We ran r2SCAN on NiPd14Au in Amm2 and found that its shortest Ni–Pd distance is 2.71 Å, its dNN(Pd–Pd) is 2.72 Å and its shortest Pd–Au distance is 2.75 Å.

We ran r2SCAN on trigonal ordered Ta0.5Nb0.5W2 in P-3m1, No. 164 and found that its dNN(W–W) is 2.76 Å and its shortest Ta–Nb distance is 2.78 Å.